free pair of neutral phosphorus and chlorine atoms, lowest electronic state found, head-on collision, by centre-of-mass energy by scalar-relativistic Hartree-Fock (remark: not checked against measurements) → minimum approach distance at an energy of 1000 eV 0.4293 angstrom, minimum approach distance at an energy of 3000 eV 0.2636 angstrom
free pair of neutral niobium and technetium atoms, lowest electronic state found, head-on collision, by centre-of-mass energy by scalar-relativistic MP2 (remark: not checked against measurements) → minimum approach distance at an energy of 300 eV 0.900 angstrom, minimum approach distance at an energy of 1000 eV 0.670 angstrom, minimum approach distance at an energy of 3000 eV 0.4754 angstrom